Relaxed structures from a DFT study of Al(CH3CH(CH2)CH3)2(N(CH3)2) adsorbed on Al-terminated D023-ZrAl3(110)

They can include metastable forms and reference structures, such as a clean host or a free molecule. Learned potentials proposed many of the starting structures, and made any amorphous part.

A slab (Al111C10H24NZr30), relaxed in rev-vdW-DF2 with the first 80 atoms held:
176
Lattice="16.5987 0 0 -7.5872 14.7631 0 0 0 27.5" pbc="T T F"
Al 8.299 0 6
Al 15.389 0.738 6
Al 5.881 1.476 6
Al 12.971 2.215 6
Al 3.462 2.953 6
Al 10.552 3.691 6
Al 1.044 4.429 6
Al 8.134 5.167 6
Al -1.375 5.905 6
Al 5.715 6.643 6
Al -3.794 7.382 6
Al 3.296 8.12 6
Al 10.386 8.858 6
Al 0.878 9.596 6
Al 7.968 10.334 6
Al -1.541 11.072 6
Al 5.549 11.81 6
Al -3.959 12.549 6
Al 3.131 13.287 6
Al -6.378 14.025 6
Al 3.546 0.37 7.417
Zr 10.692 1.2 7.417
Zr 1.07 1.753 7.417
Al 8.216 2.583 7.417
Al -1.292 3.323 7.417
Zr 5.854 4.153 7.417
Zr 12.831 4.705 7.417
Al 3.379 5.535 7.417
Al 10.47 6.275 7.417
Zr 1.017 7.105 7.417
Zr 7.994 7.658 7.417
Al -1.458 8.488 7.417
Al 5.633 9.228 7.417
Zr -3.82 10.058 7.417
Zr 3.157 10.611 7.417
Al 10.303 11.441 7.417
Al 0.796 12.181 7.417
Zr 7.942 13.011 7.417
Zr -1.68 13.563 7.417
Al 5.466 14.393 7.417
Al 8.299 0 8.834
Al 15.389 0.738 8.834
Al 5.881 1.476 8.834
Al 12.971 2.215 8.834
Al 3.462 2.953 8.834
Al 10.552 3.691 8.834
Al 1.044 4.429 8.834
Al 8.134 5.167 8.834
Al -1.375 5.905 8.834
Al 5.715 6.643 8.834
Al -3.794 7.382 8.834
Al 3.296 8.12 8.834
Al 10.386 8.858 8.834
Al 0.878 9.596 8.834
Al 7.968 10.334 8.834
Al -1.541 11.072 8.834
Al 5.549 11.81 8.834
Al -3.959 12.549 8.834
Al 3.131 13.287 8.834
Al -6.378 14.025 8.834
Zr 3.488 0.276 10.25
Al 10.634 1.106 10.25
Al 1.127 1.846 10.25
Zr 8.273 2.676 10.25
Zr -1.349 3.229 10.25
Al 5.797 4.059 10.25
Al 12.889 4.799 10.25
Zr 3.436 5.629 10.25
Zr 10.413 6.182 10.25
Al 0.96 7.012 10.25
Al 8.051 7.752 10.25
Zr -1.401 8.582 10.25
Zr 5.576 9.134 10.25
Al -3.877 9.964 10.25
Al 3.214 10.704 10.25
Zr 10.36 11.534 10.25
Zr 0.738 12.087 10.25
Al 7.885 12.917 10.25
Al -1.623 13.657 10.25
Zr 5.523 14.487 10.25
Al 5.88 1.475 11.581
Al 3.458 2.949 11.581
Al 1.043 4.43 11.585
Al -1.375 5.905 11.584
Al -3.791 7.381 11.583
Al 10.39 8.856 11.579
Al 7.968 10.338 11.577
Al 5.547 11.811 11.563
Al 3.13 13.286 11.574
Al 0.714 14.759 11.579
Al 15.371 0.749 11.724
Al 12.988 2.204 11.725
Al 10.54 3.698 11.72
Al 8.159 5.151 11.718
Al 5.718 6.64 11.689
Al 3.317 8.116 11.722
Al 0.872 9.607 11.709
Al -1.533 11.067 11.707
Al -3.983 12.56 11.72
Al -6.364 14.018 11.72
Zr 5.851 4.126 13.04
Zr 8.016 7.67 13.04
Zr -3.832 10.048 13.048
Zr 7.933 12.999 13.049
Zr -1.685 13.582 13.041
Zr 10.685 1.187 13.053
Zr 1.073 1.764 13.054
Zr 12.84 4.715 13.053
Zr 1.016 7.108 13.057
Zr 3.152 10.614 13.104
Al 3.494 0.296 13.408
Al 8.267 2.658 13.408
Al -1.34 3.246 13.408
Al 3.437 5.631 13.441
Al 10.429 6.197 13.404
Al -1.423 8.56 13.4
Al 5.564 9.114 13.433
Al 10.35 11.521 13.41
Al 0.729 12.116 13.355
Al 5.509 14.465 13.421
Al 8.291 0.001 14.227
Al 5.88 1.474 14.233
Al 3.459 2.955 14.229
Al 1.048 4.436 14.234
Al -1.367 5.909 14.234
Al -3.793 7.382 14.235
Al 10.39 8.858 14.231
Al 7.969 10.331 14.215
Al 5.563 11.798 14.21
Al 3.108 13.283 14.211
Al 5.772 6.599 14.466
Al 0.85 9.618 14.506
Al -1.548 11.076 14.513
Al 15.374 0.744 14.561
Al 12.982 2.207 14.563
Al 10.547 3.694 14.555
Al 8.157 5.155 14.55
Al -3.97 12.56 14.556
Al -6.371 14.018 14.556
Al 3.274 8.098 14.701
H 5.514 10.922 16.317
H 0.543 12.285 16.267
Al 3.046 10.309 16.516
N 3.344 8.329 16.677
H 5.459 8.537 16.838
H 4.569 12.337 16.808
H 1.3 7.765 16.897
C 4.746 11.267 17.051
H 4.84 6.895 17.193
H 2.468 6.487 17.303
C 4.634 7.978 17.303
H 0.579 9.952 17.295
C 2.274 7.573 17.368
C 0.691 12.104 17.352
H 2.549 13.275 17.399
C 1.346 10.722 17.515
H -1.35 11.359 17.607
H 7.413 11.676 17.651
H 1.079 14.219 17.723
H -1.192 13.119 17.839
C 1.562 13.242 17.887
C -0.694 12.15 18.008
H 6.502 13.089 18.226
H 2.218 7.858 18.433
H 4.619 8.206 18.384
C 5.422 11.208 18.437
C 6.72 12.027 18.432
H 5.697 10.159 18.648
H 1.588 10.561 18.588
H 1.732 13.129 18.971
H -0.612 11.991 19.096
H 7.239 11.968 19.402
H 4.198 12.732 19.395
H 3.579 11.082 19.617
C 4.497 11.684 19.558
H 5.004 11.628 20.534

A slab (Al111C10H24NZr30), relaxed in rev-vdW-DF2 with the first 80 atoms held:
176
Lattice="16.5987 0 0 -7.5872 14.7631 0 0 0 27.5" pbc="T T F"
Al 8.299 0 6
Al 15.389 0.738 6
Al 5.881 1.476 6
Al 12.971 2.215 6
Al 3.462 2.953 6
Al 10.552 3.691 6
Al 1.044 4.429 6
Al 8.134 5.167 6
Al -1.375 5.905 6
Al 5.715 6.643 6
Al -3.794 7.382 6
Al 3.296 8.12 6
Al 10.386 8.858 6
Al 0.878 9.596 6
Al 7.968 10.334 6
Al -1.541 11.072 6
Al 5.549 11.81 6
Al -3.959 12.549 6
Al 3.131 13.287 6
Al -6.378 14.025 6
Al 3.546 0.37 7.417
Zr 10.692 1.2 7.417
Zr 1.07 1.753 7.417
Al 8.216 2.583 7.417
Al -1.292 3.323 7.417
Zr 5.854 4.153 7.417
Zr 12.831 4.705 7.417
Al 3.379 5.535 7.417
Al 10.47 6.275 7.417
Zr 1.017 7.105 7.417
Zr 7.994 7.658 7.417
Al -1.458 8.488 7.417
Al 5.633 9.228 7.417
Zr -3.82 10.058 7.417
Zr 3.157 10.611 7.417
Al 10.303 11.441 7.417
Al 0.796 12.181 7.417
Zr 7.942 13.011 7.417
Zr -1.68 13.563 7.417
Al 5.466 14.393 7.417
Al 8.299 0 8.834
Al 15.389 0.738 8.834
Al 5.881 1.476 8.834
Al 12.971 2.215 8.834
Al 3.462 2.953 8.834
Al 10.552 3.691 8.834
Al 1.044 4.429 8.834
Al 8.134 5.167 8.834
Al -1.375 5.905 8.834
Al 5.715 6.643 8.834
Al -3.794 7.382 8.834
Al 3.296 8.12 8.834
Al 10.386 8.858 8.834
Al 0.878 9.596 8.834
Al 7.968 10.334 8.834
Al -1.541 11.072 8.834
Al 5.549 11.81 8.834
Al -3.959 12.549 8.834
Al 3.131 13.287 8.834
Al -6.378 14.025 8.834
Zr 3.488 0.276 10.25
Al 10.634 1.106 10.25
Al 1.127 1.846 10.25
Zr 8.273 2.676 10.25
Zr -1.349 3.229 10.25
Al 5.797 4.059 10.25
Al 12.889 4.799 10.25
Zr 3.436 5.629 10.25
Zr 10.413 6.182 10.25
Al 0.96 7.012 10.25
Al 8.051 7.752 10.25
Zr -1.401 8.582 10.25
Zr 5.576 9.134 10.25
Al -3.877 9.964 10.25
Al 3.214 10.704 10.25
Zr 10.36 11.534 10.25
Zr 0.738 12.087 10.25
Al 7.885 12.917 10.25
Al -1.623 13.657 10.25
Zr 5.523 14.487 10.25
Al 8.298 0.001 11.585
Al 5.881 1.476 11.583
Al 3.463 2.95 11.583
Al 1.047 4.426 11.58
Al -1.379 5.903 11.579
Al 12.801 7.383 11.566
Al 10.386 8.859 11.567
Al 7.972 10.335 11.577
Al 5.55 11.812 11.581
Al 3.133 13.292 11.581
Al 15.369 0.753 11.72
Al 12.984 2.206 11.72
Al 10.535 3.702 11.724
Al 8.151 5.156 11.725
Al 5.703 6.651 11.72
Al 3.323 8.104 11.718
Al 0.884 9.593 11.684
Al -1.528 11.057 11.72
Al -3.973 12.549 11.713
Al -6.367 14.019 11.711
Zr 1.074 1.766 13.05
Zr 1.017 7.08 13.039
Zr 3.18 10.627 13.039
Zr 7.925 13.005 13.043
Zr 10.683 1.193 13.054
Zr 5.85 4.141 13.053
Zr 12.838 4.718 13.05
Zr 8.003 7.67 13.051
Zr -3.823 10.058 13.105
Zr -1.684 13.565 13.055
Al 3.497 0.302 13.401
Al 8.262 2.66 13.408
Al -1.34 3.244 13.411
Al 3.43 5.608 13.404
Al 10.428 6.206 13.423
Al -1.384 8.603 13.44
Al 5.589 9.147 13.409
Al 10.333 11.528 13.358
Al 0.738 12.087 13.434
Al 5.509 14.473 13.408
Al 5.881 1.467 14.233
Al 3.462 2.95 14.235
Al 1.047 4.425 14.231
Al -1.372 5.906 14.22
Al -3.768 7.378 14.212
Al 10.377 8.88 14.199
Al 7.962 10.341 14.223
Al 5.552 11.812 14.232
Al 3.127 13.289 14.229
Al 0.708 14.757 14.234
Al 0.948 9.565 14.455
Al -3.991 12.559 14.517
Al -6.381 14.025 14.526
Al 15.376 0.742 14.557
Al 12.981 2.21 14.557
Al 10.54 3.703 14.561
Al 8.145 5.162 14.563
Al 5.71 6.646 14.555
Al 3.318 8.104 14.55
Al -1.534 11.115 14.694
H 10.137 11.505 16.26
H 12.229 7.799 16.496
Al -3.543 10.218 16.524
N -1.665 10.936 16.671
H -2.635 7.785 16.82
H -0.767 9.008 16.822
H -2.209 12.985 16.91
C -3.581 8.286 17.115
H 0.352 10.381 17.093
H 10.217 9.19 17.22
C -0.679 10.01 17.263
C 10.334 11.38 17.345
H -0.506 12.624 17.272
C -1.539 12.241 17.362
H -4.428 12.509 17.423
H 8.666 9.985 17.564
C -4.744 11.457 17.56
H -6.618 13.5 17.745
C 9.749 10.03 17.762
H 8.517 12.491 17.867
H 11.764 6.003 18.047
C 9.601 12.517 18.066
H -0.825 9.923 18.352
H -1.786 12.141 18.433
H 13.489 5.879 18.457
C -3.899 7.907 18.577
H -4.522 11.239 18.629
C 12.546 6.388 18.72
H 11.732 8.367 18.845
H 9.9 9.856 18.841
H 9.751 12.443 19.157
H -1.862 8 19.346
H -2.766 9.529 19.517
C -2.853 8.432 19.561
H 12.283 6.102 19.75
H -3.117 8.161 20.595

A slab (Al111C10H24NZr30), relaxed in rev-vdW-DF2 with the first 80 atoms held:
176
Lattice="16.5987 0 0 -7.5872 14.7631 0 0 0 27.5" pbc="T T F"
Al 8.299 0 6
Al 15.389 0.738 6
Al 5.881 1.476 6
Al 12.971 2.215 6
Al 3.462 2.953 6
Al 10.552 3.691 6
Al 1.044 4.429 6
Al 8.134 5.167 6
Al -1.375 5.905 6
Al 5.715 6.643 6
Al -3.794 7.382 6
Al 3.296 8.12 6
Al 10.386 8.858 6
Al 0.878 9.596 6
Al 7.968 10.334 6
Al -1.541 11.072 6
Al 5.549 11.81 6
Al -3.959 12.549 6
Al 3.131 13.287 6
Al -6.378 14.025 6
Al 3.546 0.37 7.417
Zr 10.692 1.2 7.417
Zr 1.07 1.753 7.417
Al 8.216 2.583 7.417
Al -1.292 3.323 7.417
Zr 5.854 4.153 7.417
Zr 12.831 4.705 7.417
Al 3.379 5.535 7.417
Al 10.47 6.275 7.417
Zr 1.017 7.105 7.417
Zr 7.994 7.658 7.417
Al -1.458 8.488 7.417
Al 5.633 9.228 7.417
Zr -3.82 10.058 7.417
Zr 3.157 10.611 7.417
Al 10.303 11.441 7.417
Al 0.796 12.181 7.417
Zr 7.942 13.011 7.417
Zr -1.68 13.563 7.417
Al 5.466 14.393 7.417
Al 8.299 0 8.834
Al 15.389 0.738 8.834
Al 5.881 1.476 8.834
Al 12.971 2.215 8.834
Al 3.462 2.953 8.834
Al 10.552 3.691 8.834
Al 1.044 4.429 8.834
Al 8.134 5.167 8.834
Al -1.375 5.905 8.834
Al 5.715 6.643 8.834
Al -3.794 7.382 8.834
Al 3.296 8.12 8.834
Al 10.386 8.858 8.834
Al 0.878 9.596 8.834
Al 7.968 10.334 8.834
Al -1.541 11.072 8.834
Al 5.549 11.81 8.834
Al -3.959 12.549 8.834
Al 3.131 13.287 8.834
Al -6.378 14.025 8.834
Zr 3.488 0.276 10.25
Al 10.634 1.106 10.25
Al 1.127 1.846 10.25
Zr 8.273 2.676 10.25
Zr -1.349 3.229 10.25
Al 5.797 4.059 10.25
Al 12.889 4.799 10.25
Zr 3.436 5.629 10.25
Zr 10.413 6.182 10.25
Al 0.96 7.012 10.25
Al 8.051 7.752 10.25
Zr -1.401 8.582 10.25
Zr 5.576 9.134 10.25
Al -3.877 9.964 10.25
Al 3.214 10.704 10.25
Zr 10.36 11.534 10.25
Zr 0.738 12.087 10.25
Al 7.885 12.917 10.25
Al -1.623 13.657 10.25
Zr 5.523 14.487 10.25
Al 8.296 0.002 11.579
Al 5.875 1.478 11.567
Al 3.465 2.954 11.578
Al 1.047 4.424 11.582
Al -1.376 5.907 11.578
Al -3.793 7.386 11.585
Al 10.383 8.857 11.589
Al 7.967 10.332 11.587
Al 5.554 11.814 11.582
Al 3.132 13.286 11.577
Al 15.38 0.745 11.721
Al 13.003 2.198 11.718
Al 10.564 3.685 11.672
Al 8.144 5.152 11.715
Al 5.698 6.643 11.717
Al 3.29 8.126 11.682
Al 0.849 9.616 11.717
Al -1.531 11.065 11.72
Al -3.978 12.56 11.725
Al -6.359 14.014 11.726
Zr 10.7 1.172 13.029
Zr 12.856 4.716 13.039
Zr 0.987 7.095 13.032
Zr 3.157 10.643 13.037
Zr -1.673 13.578 13.049
Zr 1.083 1.765 13.056
Zr 5.873 4.16 13.134
Zr 7.986 7.646 13.068
Zr -3.832 10.048 13.055
Zr 7.939 12.996 13.054
Al 3.507 0.303 13.413
Al 8.299 2.668 13.407
Al -1.331 3.243 13.408
Al 3.43 5.646 13.36
Al 10.436 6.198 13.394
Al -1.422 8.567 13.402
Al 5.57 9.142 13.425
Al 10.349 11.515 13.407
Al 0.743 12.106 13.408
Al 5.52 14.462 13.4
Al 5.906 1.475 14.205
Al 3.46 2.981 14.215
Al 1.046 4.437 14.229
Al -1.377 5.906 14.231
Al -3.794 7.382 14.237
Al 10.375 8.849 14.242
Al 7.961 10.318 14.235
Al 5.551 11.807 14.23
Al 3.132 13.29 14.23
Al 0.721 14.761 14.222
Al 10.609 3.665 14.437
Al 3.225 8.168 14.445
Al 12.992 2.196 14.543
Al 0.85 9.608 14.547
Al 15.383 0.74 14.553
Al 8.225 5.17 14.641
Al 5.669 6.68 14.635
Al -1.537 11.07 14.554
Al -3.971 12.562 14.563
Al -6.36 14.015 14.563
Al 6.315 4.542 16.295
H 5.331 1.502 16.363
H 3.525 5.402 16.437
H 9.602 2.612 16.613
H 9.122 5.737 16.595
N 5.433 6.345 16.583
C 8.286 5.121 16.999
C 4.043 6.162 17.042
H 3.471 7.107 16.955
H 7.032 7.693 17.006
H 7.711 1.571 17.105
H 10.834 3.838 17.073
H 5.405 8.34 17.307
C 5.556 1.737 17.439
C 9.982 3.234 17.441
C 6.033 7.433 17.384
H 6.924 0.051 17.585
C 5.489 3.262 17.601
H 4.422 3.551 17.583
H 7.752 5.888 17.585
C 6.926 1.141 17.746
H 3.461 1.393 17.959
C 8.904 4.139 18.024
H 4.018 5.852 18.102
H -3.104 14.698 18.056
C 4.46 1.022 18.235
H 10.388 2.546 18.2
H 8.102 3.493 18.416
H 6.106 7.159 18.453
H 5.84 3.53 18.618
H 7.205 1.327 18.797
H 10.284 5.6 18.875
C 9.476 4.928 19.211
H 4.6 1.194 19.316
H 8.703 5.546 19.692
H 9.892 4.252 19.973

A slab (Al111C10H24NZr30), relaxed in rev-vdW-DF2 with the first 80 atoms held:
176
Lattice="16.5987 0 0 -7.5872 14.7631 0 0 0 27.5" pbc="T T F"
Al 8.299 0 6
Al 15.389 0.738 6
Al 5.881 1.476 6
Al 12.971 2.215 6
Al 3.462 2.953 6
Al 10.552 3.691 6
Al 1.044 4.429 6
Al 8.134 5.167 6
Al -1.375 5.905 6
Al 5.715 6.643 6
Al -3.794 7.382 6
Al 3.296 8.12 6
Al 10.386 8.858 6
Al 0.878 9.596 6
Al 7.968 10.334 6
Al -1.541 11.072 6
Al 5.549 11.81 6
Al -3.959 12.549 6
Al 3.131 13.287 6
Al -6.378 14.025 6
Al 3.546 0.37 7.417
Zr 10.692 1.2 7.417
Zr 1.07 1.753 7.417
Al 8.216 2.583 7.417
Al -1.292 3.323 7.417
Zr 5.854 4.153 7.417
Zr 12.831 4.705 7.417
Al 3.379 5.535 7.417
Al 10.47 6.275 7.417
Zr 1.017 7.105 7.417
Zr 7.994 7.658 7.417
Al -1.458 8.488 7.417
Al 5.633 9.228 7.417
Zr -3.82 10.058 7.417
Zr 3.157 10.611 7.417
Al 10.303 11.441 7.417
Al 0.796 12.181 7.417
Zr 7.942 13.011 7.417
Zr -1.68 13.563 7.417
Al 5.466 14.393 7.417
Al 8.299 0 8.834
Al 15.389 0.738 8.834
Al 5.881 1.476 8.834
Al 12.971 2.215 8.834
Al 3.462 2.953 8.834
Al 10.552 3.691 8.834
Al 1.044 4.429 8.834
Al 8.134 5.167 8.834
Al -1.375 5.905 8.834
Al 5.715 6.643 8.834
Al -3.794 7.382 8.834
Al 3.296 8.12 8.834
Al 10.386 8.858 8.834
Al 0.878 9.596 8.834
Al 7.968 10.334 8.834
Al -1.541 11.072 8.834
Al 5.549 11.81 8.834
Al -3.959 12.549 8.834
Al 3.131 13.287 8.834
Al -6.378 14.025 8.834
Zr 3.488 0.276 10.25
Al 10.634 1.106 10.25
Al 1.127 1.846 10.25
Zr 8.273 2.676 10.25
Zr -1.349 3.229 10.25
Al 5.797 4.059 10.25
Al 12.889 4.799 10.25
Zr 3.436 5.629 10.25
Zr 10.413 6.182 10.25
Al 0.96 7.012 10.25
Al 8.051 7.752 10.25
Zr -1.401 8.582 10.25
Zr 5.576 9.134 10.25
Al -3.877 9.964 10.25
Al 3.214 10.704 10.25
Zr 10.36 11.534 10.25
Zr 0.738 12.087 10.25
Al 7.885 12.917 10.25
Al -1.623 13.657 10.25
Zr 5.523 14.487 10.25
Al 5.875 1.481 11.581
Al 3.458 2.952 11.586
Al 1.053 4.429 11.56
Al -1.367 5.9 11.577
Al -3.794 7.38 11.577
Al 10.382 8.854 11.581
Al 7.969 10.336 11.588
Al 5.553 11.812 11.583
Al 3.133 13.28 11.582
Al 0.713 14.761 11.578
Al 15.365 0.757 11.744
Al 12.954 2.225 11.663
Al 10.52 3.709 11.72
Al 8.142 5.16 11.721
Al 5.697 6.653 11.727
Al 3.317 8.109 11.725
Al 0.869 9.605 11.72
Al -1.511 11.053 11.718
Al -3.952 12.539 11.681
Al -6.362 14.023 11.719
Zr 10.664 1.185 13.034
Zr 12.829 4.736 13.038
Zr 1.011 7.094 13.049
Zr -3.817 10.024 13.035
Zr -1.653 13.571 13.035
Zr 1.064 1.753 13.119
Zr 5.839 4.138 13.059
Zr 7.997 7.671 13.055
Zr 3.171 10.621 13.055
Zr 7.96 13.018 13.073
Al 3.494 0.245 13.339
Al 8.252 2.659 13.406
Al -1.382 3.209 13.378
Al 3.413 5.599 13.416
Al 10.416 6.203 13.407
Al -1.405 8.564 13.41
Al 5.589 9.154 13.408
Al 10.37 11.514 13.421
Al 0.761 12.104 13.401
Al 5.525 14.495 13.371
Al 8.301 -0.001 14.232
Al 5.879 1.464 14.227
Al 3.472 2.921 14.225
Al 1.002 4.449 14.192
Al -1.383 5.91 14.218
Al 12.802 7.382 14.231
Al 10.386 8.858 14.23
Al 7.976 10.35 14.237
Al 5.565 11.829 14.228
Al 3.141 13.287 14.231
Al 12.881 2.262 14.426
Al -1.511 11.06 14.55
Al -3.896 12.495 14.45
Al 10.521 3.704 14.553
Al 8.136 5.164 14.554
Al 5.697 6.653 14.563
Al 3.31 8.107 14.561
Al 0.874 9.603 14.556
Al -6.337 13.959 14.664
Al 15.34 0.676 14.779
Al 1.127 1.628 15.977
H 3.619 0.36 16.392
H 1.507 4.632 16.413
H 12.782 0.676 16.513
N -6.009 14.515 16.559
C 14.885 1.174 16.742
H 14.796 2.277 16.734
H 6.465 13.281 16.802
H -0.884 4.162 16.976
H -4.203 13.504 17.105
H 8.757 13.597 17.119
C -4.618 14.53 17.056
C 13.564 0.592 17.3
H 15.675 0.966 17.49
C 1.248 4.299 17.456
C -6.825 13.729 17.507
C 1.493 2.789 17.558
H -0.374 5.752 17.59
H -6.38 12.727 17.644
H 2.572 2.614 17.745
C -0.216 4.667 17.691
C 6.09 13.872 17.653
H 5.112 13.46 17.947
H 3.013 0.198 18.071
H 12.93 2.459 18.245
H 3.23 4.896 18.151
H 2.01 6.192 18.244
C 2.172 5.11 18.369
C 13.08 1.4 18.508
H 0.975 2.387 18.45
H 6.781 13.726 18.501
H -6.877 14.219 18.497
H -0.528 4.369 18.706
H 12.126 1.007 18.896
H 13.822 1.357 19.322
H 1.985 4.855 19.425
